crystal & symmetry & system & method & remark & highest Γ-point phonon frequency [1/cm] \\
\hline
PtNiGeSi & Pmm2 & at 7.5 GPa & HSE06 hybrid DFT & without LO-TO splitting & 422 \\
SnHfSSe$_3$ & P3m1 & - & r2SCAN+D3(BJ) & without LO-TO splitting & 326 \\
Ge9Si & R3m & - & GFN1-xTB (tight binding) & without LO-TO splitting & 312 \\
SrGaN (strontium gallium nitride) & P4/nmm & uniaxially strained by -2% along [100] & HSE06 hybrid DFT & without LO-TO splitting & 718 \\
BaSrAg$_2$Ga$_2$ intermetallic & P$\bar{3}$m1 & - & HSE06 hybrid DFT & without LO-TO splitting & 142 \\
BiO$_2$ (dibismuth tetroxide) & C2/c & uniaxially strained by -0.8% along [100] & r2SCAN meta-GGA & without LO-TO splitting & 663 \\
Fe$_5$Si (iron silicide) & Cmmm & - & DFT (PBEsol) & doubtful: it relaxed to a cell whose proportions differ from the given one's by over 8%; without LO-TO splitting & 356 \\
Ta$_2$WCo intermetallic & Fm$\bar{3}$m & in the Ta$_2$WRu lattice & DFT (PBEsol) & without LO-TO splitting & 189 \\
cubic perovskite CsHgF$_3$ & - & under biaxial strain of -2.4% in the (111) plane & DFT (PBEsol) & without LO-TO splitting & 382 \\
BaSrPdGa intermetallic & R3m & at 4 gigapascals & HSE06 hybrid DFT & without LO-TO splitting & 192 \\
tetragonal yttrium oxide fluoride & P4/nmm & sheared by +4.5% between the [110] and [001] axes & DFT (PBEsol) & without LO-TO splitting & 541 \\
CsBaGaCl$_6$ (cesium barium gallium chloride) & P312 & - & MACE-MPA-0+D3(BJ) (machine-learned potential) & without LO-TO splitting & 267 \\
AgInGeSe$_4$ & I$\bar{4}$ & [001] axis strained by +1.5%, remaining dimensions unchanged & r2SCAN meta-GGA & without LO-TO splitting & 270 \\
D019 MoIr$_3$ & - & (11$\bar{2}$0)-plane biaxial strain: +2.4%, cell clamped out of plane & r2SCAN meta-GGA & without LO-TO splitting & 190 \\
In$_3$P$_2$As & P$\bar{3}$m1 & - & GFN1-xTB (tight binding) & without LO-TO splitting & 288 \\
Cs$_2$ZrCl$_4$Br$_2$ & C2/m & - & DFT (PBEsol) & without LO-TO splitting & 298 \\
AgAlSe2 & P3m1 & +1.5% uniaxial strain along [1-100] & CHGNet 0.3.0 (machine-learned potential) & doubtful: this method may have relaxed the cell to another structure than the given one; without LO-TO splitting & 306 \\
In$_3$GaAl$_3$As$_7$ (indium gallium aluminum arsenide) & R3m & - & DFT (PBEsol) & without LO-TO splitting & 369 \\
ZrMo$_2$VSi$_4$ (zirconium molybdenum vanadium silicide) & Pmm2 & - & PET-MAD-S 1.6 (machine-learned potential) & without LO-TO splitting & 417 \\
AgF (argentous fluoride) & P6$_3$/mmc & (0001)-plane biaxial strain: +2.4%, cell clamped out of plane & r2SCAN meta-GGA & without LO-TO splitting & 318 \\
RuLiZn2 & P4/mmm & - & DFT-LDA & without LO-TO splitting & 446 \\
CdHg$_5$S$_2$Se$_4$ & P1 & (001)-plane biaxial strain: +1%, cell clamped out of plane & PET-MAD-S 1.6 (machine-learned potential) & without LO-TO splitting & 247 \\
HfZr2N & C2 & -1% uniaxial strain along [100] & r2SCAN meta-GGA & without LO-TO splitting & 513 \\
Ag$_2$CdSnS$_4$ (silver cadmium tin sulfide) & Pm & [100] axis strained by +4.5%, remaining dimensions unchanged & DFT (PBEsol) & without LO-TO splitting & 324 \\
Ga3AlPSb3 & Cm & - & PET-OMat-S (machine-learned potential) & without LO-TO splitting & 373 \\
Ga$_2$AlN$_2$Sb & Cm & - & r2SCAN meta-GGA & without LO-TO splitting & 724 \\
Ta9Sn2Pb & C2/m & -2.4% biaxial strain in the (100) plane & DFT (PBEsol) & without LO-TO splitting & 213 \\
TiNi4Al5 & P4/mmm & - & PET-OMat-S (machine-learned potential) & without LO-TO splitting & 347 \\
BiSbAs$_2$ & R3m & - & DFT-LDA & without LO-TO splitting & 211 \\
RbSbCl$_3$F & P1 & - & r2SCAN meta-GGA & without LO-TO splitting & 524 \\
Ti$_6$GaSn$_2$ intermetallic & P$\bar{6}$2m & - & PET-MAD-S 1.6 (machine-learned potential) & without LO-TO splitting & 307 \\
Cu3Au-type Pt$_3$Cd & - & under biaxial strain of -0.8% in the (001) plane & GAM & without LO-TO splitting & 192 \\